Calculated properties

bare monoclinic HfO2(001), surface Hf atom (bonded to 5 O, and to 2 Cl of the adsorbate; 0.7 Å below the adsorbate-free surface's top heavy atom) beside reacted TiCl4 (split into Cl3Ti (on Hf and O) and Cl (on Hf)), coverage 0.95 per nm² by HSE06 ΔSCF on r2SCAN+rVV10 geometries (remark: its lab check passed, but had no case like this; the surface is metastable, as it has a lower form; other products may be lower; less sure for a transition metal in a compound) => Hf 4f7/2 relative binding energy (substrate line set to zero) 0.09 eV
(101) face of alpha-cristobalite SiO2 carrying 4.9 hydroxyls per square nanometre as single silanols, Hf atom (in Cl3HfOZn; bonded to O and 3 Cl) of the adsorbed product of the step Zn-O-H* + HfCl4 → Zn-O-HfCl3* + HCl (earlier: ZnMe2 binds at O-H and loses Me as CH4, then H2O replaces the grafted group's Me with OH, releasing CH4), adsorbate coverage of 0.61 per nm² by HSE06 ΔSCF on r2SCAN+rVV10 geometries (remark: not checked against measurements; the product may have lower forms; less sure for a transition metal in a compound) => Hf 4f7/2 chemical shift referenced to the hafnium atom bonded to 4 Cl in the free HfCl4 molecule -1.47 eV